Task: estimate the r2SCAN+U result for NiTi(PO$_{4}$)$_{2}$ (C2/m, No. 12) (element: Li).
Answer: average binding energy E$_{b}$ of Li inserted into the lattice voids 2.76 eV, average lithium insertion voltage 2.76 V, volume expansion upon Li insertion 3.8 % and energy of the Li-filled structure relative to competing phases 45 meV per atom

Q: What does r2SCAN+rVV10 give for PtTh$_{2}$N$_{2}$ (P$\bar{3}$m1, No. 164)?
A: The bulk modulus B$_{0}$ is 132 GPa.

Q: What does r2SCAN+rVV10, with faces that a learned potential relaxed and DFT didn't give for Na$_{2}$MgSnSe$_{4}$ (P4/nbm, No. 125) (face: (0 0 1))?
A: The formation energy of a 5 nm nanoparticle from MLIP-relaxed slabs (no DFT relaxation) is -0.962 eV atom⁻¹.

Q: What does HSEsol give for KBiO$_{2}$ (C2/c, No. 15)?
A: The calculated band gap is 2.66 eV.

Q: What does DD-r2SCANH with spin-orbit coupling give for BaHf(BO$_{3}$)$_{2}$ (R$\bar{3}$c, No. 167)?
A: The E$_{g}$^dir − E$_{g}$ (DD-r2SCANH) is 0.00 eV.

Task: estimate the r2SCAN result for the (121) facet of Zn$_{2}$SnGeAs$_{4}$ (I$\bar{4}$, No. 82).
Answer: E$_{surf}$ 0.71 J/m2

Q: What does r2SCAN give for the (110) facet of NaCl-type MnN (remark: on (110), with the saddle 0.54 eV below the gas)?
A: The dissociative adsorption barrier of gas-phase H$_{2}$O (r2SCAN) is 0.00 eV.

Q: What does r2SCAN+U give for Mo$_{5}$O$_{12}$ (R$\bar{3}$c, No. 167)?
A: The mean atomic volume is 18.9 Å3/atom.